Q: What does r2SCAN-D4/SMD//B3LYP-D4 with no outer waters give for the aqueous conversion of [ZnCl(OH)(H2O)2] (distorted tetrahedral, singlet) to [ZnCl(OH)(H2O)] (trigonal planar, singlet) (balanced with H2O(l)) (remark: not checked against measurements)?
A: The standard Gibbs energy change (ΔG°, 25 °C) is 27.3 kJ/mol.

Task: estimate the ωB97M-V//ωB97X-D3(BJ) result for the gas-phase ion-pair formation e⁻ + MoCp2H → MoCp2⁺ + H⁻ + e⁻ (remark: not checked against measurements).
Answer: thermochemical threshold at 0 K 7.71 eV

Task: estimate the r2SCAN ΔSCF on r2SCAN+rVV10 geometries result for an O atom (bonded to H and C; donating an H bond to O) of intact adsorbed acetylacetone (enol) on clean GaAs(110) slab (θ = 0.74 nm⁻²) (remark: not checked against measurements).
Answer: initial-state part of the O 1s shift (relative to O bonded to H and C in gaseous Hacac) 1.74 eV

Task: estimate the CCSD(T) with measured sublimation enthalpies result for the reaction MoCp(CO)2(NO)(g) + 5 O2(g) → Mo(s) + 6 CO2(g) + CO(g) + 5/2 H2(g) + 1/2 N2(g).
Answer: ΔH<sub>rxn</sub>(298 K) -23.49 eV

Q: What does r²SCAN give for an O atom (bonded to 2 In and 1 Ga; 2.91 Å from the defect) at an O vacancy holding one H (charge +1; as H on metal; the missing O was bonded to 2 Ga and 1 Zn; nearest metals Ga at 1.7 Å, Ga at 1.9 Å, Zn at 2.3 Å, Ga at 3.6 Å and In at 3.8 Å) in low-density a-InGaZnO<sub>4</sub> model with ρ = 4.75 g·cm⁻³ (remark: such values missed their lab check; a learned potential made the glass)?
A: The ¹⁷O QCC (C_Q) is 4.86 MHz and the EFG tensor asymmetry is 0.70.

Q: What does transition-state theory with Eckart tunneling on ωB97M-V//ωB97X-D3(BJ) give for the gas-phase oxidative addition Rh(C2H4)Cp + NH3 → RhH(C2H4)(NH2)Cp (remark: this method missed its lab check on rates; may be far slower at low pressure)?
A: The base-10 logarithm of the limiting high-pressure rate constant k<sub>∞</sub> in cm³ molecule⁻¹ s⁻¹ at 100 °C is -18.6, the base-10 logarithm of the limiting high-pressure rate constant k<sub>∞</sub> in cm³ molecule⁻¹ s⁻¹ at 200 °C is -17.6, the base-10 logarithm of the limiting high-pressure rate constant k<sub>∞</sub> in cm³ molecule⁻¹ s⁻¹ at 300 °C is -16.8 and the base-10 logarithm of the limiting high-pressure rate constant k<sub>∞</sub> in cm³ molecule⁻¹ s⁻¹ at 400 °C is -16.3.

Task: estimate the r2SCAN+rVV10 result for Al2 cluster adsorbed on monolayer MoS<sub>2</sub> (lowest-energy 2D structure, lying flat).
Answer: minimum Al–Al distance within the cluster 2.74 angstrom, min. distance to a surface sulfur atom 2.45 angstrom, Q<sub>Bader</sub> of the cluster 1.71 e, cluster net spin magnetic moment from Hirshfeld analysis 0.0 Bohr magnetons and adhesion energy from a single-point free-cluster reference at the supported geometry (positive if bound) 1.79 eV

Task: estimate the r2SCAN+rVV10//rev-vdW-DF2 result for SiI<sub>2</sub>CH<sub>2</sub>CHCH<sub>2</sub>(ads) → SiICH<sub>2</sub>CHCH<sub>2</sub>(ads) + I(ads) on NiSi(111) with mixed Ni/Si termination (remark: the same calculation in rev-vdW-DF2 missed its lab check).
Answer: E<sub>a</sub> from the adsorbed reactant 0.12 eV